When a single Zr atom adsorbed at the B step edge (triangular microfacet) of Cu(111) is calculated with transition-state theory on PBEsol with r²SCAN+rVV10's prefactor (remark: the same calculation in r2SCAN+rVV10 missed its lab check on barriers; the adatom is metastable, as it's lower once it enters or rearranges the surface), the single-path hop rate of a step-attached adatom along the step foot at 25 °C is 8.7e+08 s⁻¹, the single-path hop rate of a step-attached adatom along the step foot at 100 °C is 4.1e+09 s⁻¹, the single-path hop rate of a step-attached adatom along the step foot at 250 °C is 2.4e+10 s⁻¹ and the single-path hop rate of a step-attached adatom along the step foot at 400 °C is 6.4e+10 s⁻¹.
When a stepped Ir(100) surface with a single Co adatom at a close-packed step is calculated with transition-state theory on RPBE with r²SCAN+rVV10's prefactor (remark: the same calculation in r2SCAN+rVV10 missed its lab check on barriers), the single-path hop rate of a step-attached adatom along the step foot at 25 °C is 0.80 s⁻¹, the single-path hop rate of a step-attached adatom along the step foot at 100 °C is 320 s⁻¹, the single-path hop rate of a step-attached adatom along the step foot at 250 °C is 290000 s⁻¹ and the single-path hop rate of a step-attached adatom along the step foot at 400 °C is 1.3e+07 s⁻¹.
We ran transition-state theory on RPBE with PBEsol's prefactor on a single Ta adatom at a type-A step edge (square microfacet) of Hf(0001) (remark: the same calculation in r2SCAN+rVV10 missed its lab check on barriers; functionals disagree on its spin; the slab's magnetism may be an artefact) and found that its single-path hop rate of a step-attached adatom along the step foot at 25 °C is 0.0079 s⁻¹, its single-path hop rate of a step-attached adatom along the step foot at 100 °C is 6.6 s⁻¹, its single-path hop rate of a step-attached adatom along the step foot at 250 °C is 14000 s⁻¹ and its single-path hop rate of a step-attached adatom along the step foot at 400 °C is 990000 s⁻¹.
We ran transition-state theory on RPBE with PBEsol's prefactor on a single Ag adatom at an A step (with a square microfacet) of Pd(111) (remark: the same calculation in r2SCAN+rVV10 missed its lab check on barriers; the slab's magnetism may be an artefact) and found that its single-path hop rate of a step-attached adatom along the step foot at 25 °C is 2.2e+08 s⁻¹, its single-path hop rate of a step-attached adatom along the step foot at 100 °C is 1.5e+09 s⁻¹, its single-path hop rate of a step-attached adatom along the step foot at 250 °C is 1.3e+10 s⁻¹ and its single-path hop rate of a step-attached adatom along the step foot at 400 °C is 4.3e+10 s⁻¹.